Compound	Space group	System	Functional	Remark	Result
Nb4 adsorbed on clean wurtzite ZnO(10$\bar{1}$0)	-	most stable of the structures adsorbed flat	r2SCAN+rVV10	the flat form isn't level	shortest Nb-Nb internuclear distance in the cluster 2.43 Å; closest contact with a surface O atom 1.94 Å; Bader charge transfer from the cluster to the support (positive when the cluster loses electrons) 2.31 e; sum of the Hirshfeld spin moments of the cluster atoms 1.7 Bohr magnetons; adhesion energy of the cluster to the support, without cluster relaxation energy (positive = attractive) 10.97 eV
cubic Ta	Im$\bar{3}$m	Ta-site In impurity at the edge dislocation (b = 1/2⟨111⟩), dislocation with b = 1/2⟨111⟩ lying along ⟨112⟩ in the (110) slip plane, defect–image distance 8.0 Å along the line	RPBE on PBEsol geometries	the same calculation in r2SCAN missed its lab check	defect–dislocation binding energy, positive for attraction 0.20 eV
hydrogen-free a-SiOC containing 9 at.% carbon (Si$_{42}$C$_{10}$O$_{64}$ cell)	-	reaction Si-C + HBr → Si-Br + H-C of one molecule with one Si-C bond, one typical bond, r(Si–C) = 1.89 Å, CN(attacked Si) = 2 O + 2 C, CN(leaving C) = 4 Si, θ at C = 82°, 112°, 120° relative to the bond	rev-vdW-DF2 on r2SCAN+rVV10 geometries	not checked against measurements; the glass is a bond-switching model	energy of the pre-reaction complex relative to the gas-phase molecule and the bare glass -0.43 eV
ZrHfO$_{4}$	Pc	interstitial H next to an Al-on-Zr substitution (H$_{\mathrm{i}}$–Al$_{\mathrm{Zr}}$), M$_{tot}$ = 1 μ_B at q = -1, M$_{tot}$ = 0 μ_B at q = -2, metastable state at q = -1	DFT (r2SCAN)	one charge is never the lowest (negative U); this method missed its lab check	double acceptor level (-/2-) above E$_{v}$ 1.77 eV; double acceptor level (-/2-) below E$_{c}$ 2.69 eV
gaseous Si(iPr)Cl2	-	name: dichloro(isopropyl)silicon	G0W0@ωB97X-D3(BJ)//ωB97X-D3(BJ)	not checked against measurements	electron binding energy of occupied level 7, numbered downward from the highest with degenerate levels taken together 12.6 eV; electron binding energy of occupied level 8, numbered downward from the highest with degenerate levels taken together 12.7 eV; electron binding energy of occupied level 9, numbered downward from the highest with degenerate levels taken together 12.9 eV; electron binding energy of occupied level 10, numbered downward from the highest with degenerate levels taken together 13.1 eV; electron binding energy of occupied level 11, numbered downward from the highest with degenerate levels taken together 14.0 eV; electron binding energy of occupied level 12, numbered downward from the highest with degenerate levels taken together 14.1 eV
low-density a-InGaZnO$_{4}$ (ρ = 4.75 g/cm³)	-	O atom (neighbours In at 2.05 Å (which has 4 O), In at 2.10 Å (5 O), In at 2.14 Å (3 O); 2.82 Å from the defect) at an O vacancy holding one H (charge 0; as H on metal; the missing O was bonded to 2 In and 1 Ga; nearest metals Ga at 1.8 Å, In at 2.3 Å, Zn at 2.9 Å, In at 3.0 Å and Ga at 3.1 Å)	DFT (r2SCAN)	a learned potential made the glass; this form is never the stable one in HSE06	atomic s spin population ρ$_{s}$ in the PAW sphere 0.012 electrons; α minus β p-electron population in the atom's PAW sphere 0.068 electrons
TaB2	P6/mmm	added Ti atom, having taken the site of one B, which it pushed off	DFT (r2SCAN)	-	Bader charge on Ti 0.93 e; Ti magnetic moment 0 Bohr magnetons; defect relaxation volume 25.3 Å^3; minimum Ti-B distance 1.99 Å
pristine Cu(111) after an uptake of 4.6 I atoms nm⁻²	-	recoil ejection of CuI from the surface, kick along the outward normal to the group CuI as a whole with ligands that it shared with its neighbours, which has 9 Cu-Cu and 2 I-Cu bonds to the surface and whose Cu lies 2.22 Å below the highest atom, 0.66 nm² cell at 0 K	DFT (r2SCAN)	this method missed its lab check on differences between elements' cohesive energies	energy to remove a neutral CuI fragment to infinity without any relaxation 4.71 eV